- Ga dangling bond (backed by three As) with added F near the interface of Al2O3 on In0.5Ga0.5As(110), d = 1.1 Å into In0.5Ga0.5As, measured from interface 1 (Al2O3 on the upper (110) face of In0.5Ga0.5As): hybrid DFT (HSE06) (remark: one site in one model; the site was built around H, so may be tight; a lower structure may be missing; the passivant also bonds to other atoms; not checked against measurements) binding energy (positive if bound) relative to interstitial F 8.0 Å into the In0.5Ga0.5As (Fermi level at the VBM of In0.5Ga0.5As) 2.20 eV, binding energy (positive if bound) relative to interstitial F 8.0 Å into the In0.5Ga0.5As (Fermi level at mid-gap of In0.5Ga0.5As) 2.20 eV, binding energy (positive if bound) relative to interstitial F 8.0 Å into the In0.5Ga0.5As (Fermi level at the CBM of In0.5Ga0.5As) 2.20 eV